With LAK ΔSCF on r²SCAN geometries, we obtain for an O atom (neighbours Ga at 1.86 Å (which has 5 O), Ga at 1.87 Å (5 O), Ga at 2.06 Å (5 O), Zn at 2.43 Å (5 O)) in gallium zinc oxide (amorphous, 5 Ga per 1 Zn) (defect-free quenched configuration #5) (remark: not checked against measurements; a learned potential made the glass) a core-level O 1s binding-energy shift (relative to its element's mean in the defect-free film) of -0.28 eV.

Calculations on In on Hf's site next to N on O's site in monoclinic HfO2 (P21/c) (charge +1, spin 1/2, on the O site with 3 Hf at a mean 2.08 Å, about C1 symmetry, nucleus: In with 6 O at 2.09 to 2.31 Å, part of the defect, 3.1 Å from the atom with the most spin) with DD-PBE0 on HSE06 geometries (remark: the isotropic part lacks core polarization) yield an isotropic ¹¹⁵In hyperfine coupling a of 1.47 MHz and an axial ¹¹⁵In hyperfine coupling b (A∥ = a + 2b) of 0.45 MHz.

Calculations on a surface Zn atom (bonded to 2 F and O, and to Cl of the adsorbate; 1.2 Å below the adsorbate-free surface's top heavy atom) beside reacted SiMe3Cl (split into C3H9Si (on F) and Cl (on Zn)) on fluorinated wurtzite ZnO(10-10) with 11.9 F per nm² (θ = 0.75 nm⁻²) with HSE06 ΔSCF on r²SCAN+rVV10 geometries (remark: its lab check passed, but had no case like this; the surface is metastable, as it has a lower form; other products may be lower) yield a core-level Zn 2p3/2 binding-energy shift (relative to the substrate's own line) of 0.77 eV.

Calculations on the Ag_{Si} defect in silicon carbodiimide nitride (Aea2) (chemical potentials referenced to the elemental phases) with r²SCAN with HSE06 band edges (remark: not converged with the cell's size; not checked against measurements) yield a formation energy with Fermi level in mid gap of 7.66 eV and a most stable charge with Fermi level in mid gap of -2 e.

With r²SCAN+rVV10, we obtain for a gain peak (mostly the antisymmetric C-H stretch of CH3 bonded to Si; the higher in wavenumber of 2 such) in the infrared difference spectrum (after less before, reacting groups only, field normal to the surface, 20 cm-1 line width) of the step SiMe3(NMe2) → SiMe3* + NMe2* on adsorbate-free Cu(100) (cell area 1.0 nm²) (remark: not checked against measurements; the product may have lower forms) an infrared intensity gained (per cell, as that of one line of the same height) of 9.0 km/mol.

Calculations on the Ti_{Y} defect in C-type yttrium sesquioxide (Y site with O coordination number 6 and average bond distance 2.28 Å, supercell moment 1 μB for charge +2, 0 μB for charge +1, metastable atomic arrangement for charge +1) with HISS (remark: such values missed their lab check) yield a vertical emission energy if radiative (electron capture at charge +2) of 3.98 eV.

With r2SCAN meta-GGA, we obtain for a substrate-free layer, 1.17 nm thick, parallel to the (10-10) plane of elemental ruthenium (P6_3/mmc) ([0001] transport at 300 K, ordered fluorine adlayer of 8.7 atoms per nm² on top of a slab of 10 atomic layers, each face cut at a plane of ruthenium 0.78 Å above the next plane) (remark: not checked against measurements; magnetic here, unlike the bulk, perhaps spuriously; functionals differ widely on its moments) a ballistic conductance per width (Fermi level shifted by -0.2 eV) of 13.9 G₀/nm, a ballistic conductance per width (Fermi level shifted by -0.1 eV) of 13.5 G₀/nm, a ballistic conductance per width (Fermi level shifted by +0.1 eV) of 12.9 G₀/nm and a ballistic conductance per width (Fermi level shifted by +0.2 eV) of 14.4 G₀/nm.

With DD-r²SCAN, we obtain for Al_{Si}-Ga_{Si} in diamond cubic elemental silicon (N↑ − N↓ equivalent to 1 μB at q = -1 and 0 μB at q = -2) (remark: the pair isn't bound at some charges) a transition level above valence band (-1/-2) of 0.94 eV and a transition level below conduction band (-1/-2) of 0.21 eV.

Calculations on the transition state for diffusion of O into the Si/Ti-terminated C54-TiSi2(131) surface (axes a < b < c, 1.4 O atoms/nm², between its most stable site on the surface and that up to 2.15 Å deep) with rev-vdW-DF2 yield a vibrational frequency of O in the fixed host (lower of two modes across the path) of 335 cm⁻¹ and a vibrational frequency of O in the fixed host (higher of two modes across the path) of 526 cm⁻¹.

Calculations on Mn substituting for Al at the Al3Sc(111)/N-terminated WC-type TaN(0001) coincidence interface (0.87 nm² of interface per solute atom, surface cell ratio 1:4, relative rotation 0°, residual TaN strain -1.6% / -1.6%) with r2SCAN meta-GGA (remark: not checked against measurements; an idealized interface, with no sites tried inside the TaN) yield a segregation energy from a substitutional site in bulk Al3Sc (negative if bound) (most stable site) of -0.16 eV.

With HISS, we obtain for Ti on Si's site with added H near the interface of nitrided SiO2 on the polar faces of 4H-SiC (3.1 Å into 4H-SiC from interface 1, Si face (0001) of 4H-SiC against nitrided SiO2) (remark: one site in one model; its depth differs with its charge; not checked against measurements) a passivation reaction energy (negative if exothermic) exchanging atoms with H2 molecules (Fermi level at mid-gap of 4H-SiC) of 0.30 eV.

With HSE06 hybrid DFT, we obtain for the Al_{i} defect in zinc-blende indium monophosphide (F-43m) (defect charge +2, spin magnetic moment 1 μB) an on-site force constant of Al (in any direction) of 7.2 eV/Å².

Calculations on an I atom (in I2Si; bonded to Si) of reacted SiI4 (split into I2Si (on Co and Si) and 2 × I (on Co and Si)) on clean Si-Co-Si trilayer-terminated CoSi2(111) (θ = 0.91 nm⁻²) with RPBE ΔSCF on r²SCAN+rVV10 geometries (remark: not checked against measurements; other products may be lower) yield a core-level I 3d5/2 binding-energy shift (relative to I bonded to Si in gaseous SiI4, after adding the adsorbate-free surface's work function) of -1.59 eV.

Calculations on the reaction O-H* + Cr(acac)3 → O-Cr(acac)2* + Hacac (first ligand exchange) on α-cristobalite SiO2(101) surface with a single-silanol density of 4.9 nm⁻² (1.63 nm² surface cell) with ωB97M-V//r²SCAN+rVV10 (remark: not checked against measurements; a structure isn't fully relaxed) yield an adsorption energy before reaction (negative if bound) of -1.53 eV, a reaction energy (from the separated reactants to the separated products) of 0.13 eV, a reaction energy (from the separated reactants to the separated products, at the best site found) of -0.56 eV and a reaction energy (from the separated reactants to the adsorbed products, before desorption) of -1.40 eV.

With r²SCAN+rVV10, we obtain for SiF4 adsorbed on bare GaN(10-10) (coverage 1.01 per nm², intact) (remark: partly dissociated, with a bond stretched by over 18%) a deformation energy of the surface of 0.61 eV, a deformation energy of the adsorbate of 4.26 eV, an interaction energy of the deformed adsorbate and surface of -7.29 eV, a nonlocal dispersion term of the adsorption energy of -0.31 eV, a zero-point energy change on adsorption of 0.01 eV and a highest harmonic wavenumber of the adsorbate of 1004 cm-1.

With PW6B95-D3(BJ)//ωB97X-D3(BJ), we obtain for the gas-phase oxidative addition NbCp(CO)3 + Si2H6 → Nb(SiH3)2Cp(CO)3 (remark: the same calculation in ωB97M-V missed its lab check on transition metals' reaction enthalpies) a reaction enthalpy at 298 K of -136.6 kJ/mol.

Calculations on gaseous MoClI (name: chloroiodomolybdenum) with G0W0@ωB97X-D3(BJ)//ωB97X-D3(BJ) (remark: not checked against measurements) yield a binding energy of occupied level 7 (counted from the highest, with levels of like energy grouped) of 10.8 eV, a binding energy of occupied level 8 (counted from the highest, with levels of like energy grouped) of 10.9 eV, a binding energy of occupied level 9 (counted from the highest, with levels of like energy grouped) of 11.2 eV, a binding energy of occupied level 10 (counted from the highest, with levels of like energy grouped) of 11.8 eV, a binding energy of occupied level 11 (counted from the highest, with levels of like energy grouped) of 12.4 eV and a binding energy of occupied level 12 (counted from the highest, with levels of like energy grouped) of 12.9 eV.

Calculations on an O atom (bonded to 1 In, 1 Ga and 1 Zn at 1.80 to 2.12 Å) in a-InGaZnO (In:Ga:Zn = 1:1:2) (defect-free quenched configuration #7) with r2SCAN meta-GGA (remark: such values missed their lab check; a learned potential made the glass) yield a quadrupole coupling C_Q of ¹⁷O of 5.18 MHz and a field-gradient asymmetry η of 0.43.

With PBEsol (partly with r²SCAN force constants) + T-matrix and Boltzmann transport, we obtain for interstitial P in 3C-SiC (F-43m) (charge +1, no free-carrier scattering, 1e20 defects/cm³) (remark: the same calculation in r2SCAN missed its lab check on dopants that give free carriers; the defect's scattering is probably a little low; may not be converged in the phonon mesh; from a small supercell, whose images affect the defect strongly) a lattice thermal conductivity at 300 K (with only the defect's force-constant change, as if it had no mass) of 186 W/(m K).

Calculations on the first intermediate in the aqueous cleavage of the Si-Sb bond of SiF3-SbH2 (a cluster model of antimony-doped silicon) by HF (3 further explicit waters, etchant at 1 mol/L, associative path; at this point: adduct) with ωB97M-V/SMD//B3LYP-D4 yield a Si-Sb Wiberg bond order (bond to the leaving group) of 0.91, an intrinsic atomic orbital charge on the central Si of 1.67 e and an intrinsic atomic orbital charge on the leaving Sb of 0.10 e.

Calculations on Y_{Hf}-H_{i} in ordered Hf0.5Zr0.5O2 (Pc) (polar orthorhombic phase, Hf and Zr in alternate (001) planes, charge +1, spin 1/2, about C1 symmetry, nucleus: O with 2 Zr at 2.11 to 2.16 Å, 1 O at 2.34 Å and 1 Y at 2.38 Å, with the most spin) with HSE06 hybrid DFT yield an isotropic ¹⁷O hyperfine coupling a of -51.6 MHz, an axial ¹⁷O hyperfine coupling b (A∥ = a + 2b) of -95.2 MHz, a quadrupole coupling eQVzz/h of ¹⁷O of -10.4 MHz, a field-gradient asymmetry η of 0.11, a net spin on the atom (in its Voronoi cell) of 0.613 electrons and a net s spin on the atom (in its PAW sphere) of 0.011 electrons.

Calculations on an O atom (bonded to 3 Ga; 2.79 Å from the defect) at interstitial H (charge -1; as a hydroxyl; nearest metals Ga at 2.4 Å, Ga at 2.6 Å, Ga at 2.8 Å, Ga at 2.8 Å and Ga at 2.9 Å) in amorphous Ga2O3 with r2SCAN meta-GGA (remark: such values missed their lab check; a learned potential made the glass; metals trap two of the electrons) yield a quadrupole coupling C_Q of ¹⁷O of 6.25 MHz and a field-gradient asymmetry η of 0.49.

With r2SCAN meta-GGA, we obtain for an O atom (bonded to 4 In; 3.93 Å from the defect) at an O vacancy with one H 3.1 Å away (charge -1; as H on metal; the missing O was bonded to 4 In; the metals nearest to the vacant site are In at 1.7 Å, In at 1.9 Å, In at 2.2 Å, In at 3.1 Å and In at 3.7 Å) in amorphous In-Ga-Zn oxide (In:Ga:Zn = 10:1:1) (remark: such values missed their lab check; a learned potential made the glass; it may ionize in a larger cell; metals trap two of the electrons, and in HSE06 such forms are almost never as stable as charge +1) a quadrupole coupling C_Q of ¹⁷O of 1.77 MHz and a field-gradient asymmetry η of 0.52.

With r²SCAN+rVV10//rev-vdW-DF2, we obtain for the reaction Ni(iPr-dad)2* → Ni(iPr-dad)* + iPr-dad* on Ni/Si-terminated NiSi(111) precovered with 2.6 Si per nm² (1.54 nm² cell, iPr-dad: 1,4-diisopropyl-1,4-diazabutadiene) (remark: the same calculation in rev-vdW-DF2 missed its lab check on clean surfaces' barriers; the saddle has no imaginary mode on a rigid slab; the surface itself rearranges; the clean surface's value is doubtful; DFT didn't follow the whole path; it binds differently on the clean surface) an energy of the transition state less that on the clean surface, both relative to the gas of 0.45 eV.